- tetragonal LaCu2P2 in P4/nmm: r2SCAN meta-GGA theoretical density 6.50 g/cc, formation energy with respect to competing phases 24 meV/atom, E_coh 4.52 eV per atom, total density of states (TDOS) at EF 0.18 per eV per atom
- tetragonal K3Mg2F7 in I4/mmm: r2SCAN meta-GGA theoretical density 2.99 g/cc, formation energy with respect to competing phases 0 meV/atom, E_coh 4.48 eV per atom
- cubic Ge6XeO12 in I-43m: r2SCAN meta-GGA theoretical density 3.51 g/cc, formation energy with respect to competing phases 85 meV/atom, E_coh 4.66 eV per atom
- monoclinic Al2BAs2O8(AsO4) in C2: r2SCAN meta-GGA theoretical density 3.59 g/cc, formation energy with respect to competing phases 20 meV/atom, E_coh 5.15 eV per atom
- orthorhombic SrSi2O5 in Pmn21: r2SCAN+rVV10 theoretical density 3.40 g/cc, E_coh 6.42 eV per atom
- monoclinic Li5AlSe4 in P21/m: r2SCAN meta-GGA theoretical density 3.23 g/cc, formation energy with respect to competing phases 8 meV/atom, E_coh 3.51 eV per atom
- trigonal Na3ErCl6 in P-31c: r2SCAN+rVV10 theoretical density 2.93 g/cc, formation energy with respect to competing phases 5 meV/atom
- monoclinic K2CdSiO4 in P21: r2SCAN meta-GGA theoretical density 3.76 g/cc, formation energy with respect to competing phases -4 meV/atom, E_coh 4.57 eV per atom
- rhombohedral PtSe in R-3m: r2SCAN+rVV10 theoretical density 11.58 g/cc, formation energy with respect to competing phases 65 meV/atom, E_coh 4.73 eV per atom, total density of states (TDOS) at EF 0.51 per eV per atom
- PtPb2 in I4/mcm: r2SCAN+rVV10 theoretical density 14.43 g/cc, formation energy with respect to competing phases 45 meV/atom, E_coh 4.28 eV per atom, total density of states (TDOS) at EF 0.46 per eV per atom
- monoclinic Ba(N3)2 in P21/m: r2SCAN meta-GGA theoretical density 3.23 g/cc, formation energy with respect to competing phases 61 meV/atom, E_coh 4.63 eV per atom [observed: density 3.22 g/cm³]
- hexagonal HfZr2 in P-6m2, treated as non-magnetic: r2SCAN meta-GGA theoretical density 8.74 g/cc, E_coh 5.88 eV per atom, total density of states (TDOS) at EF 0.882 per eV per atom